{"compound": "clean rutile TiO2 (110) surface", "system": "ordered monolayer of the alcohol C10H5F17O (R-OH → RO* + H*, R = 1H,1H,2H,2H-perfluorodecyl, H* on a surface anion)", "method": "BEEF-vdW on rev-vdW-DF2 geometries", "remark": "not checked against measurements; sensitive to the slab's thickness; a small difference, which magnifies errors", "reaction energy per added molecule (on going from 2.09 to 2.61 per nm², negative if favourable) [eV]": -1.4}
{"compound": "clean rutile SnO2 (110) surface", "system": "ordered monolayer of the phosphonic acid C11H23O3P (R-PO(OH)2 → RPO3H* + H*, R = undec-10-enyl, H* on a surface anion)", "method": "rev-vdW-DF2", "remark": "not checked against measurements; sensitive to the slab's thickness; a small difference, which magnifies errors; at one density or more, a proton has passed between the heads, so the equation gives their average form; at one density or more, protons moved, so the layer isn't quite the equation's product", "reaction energy per added molecule (on going from 2.33 to 3.11 per nm², negative if favourable) [eV]": -3.0}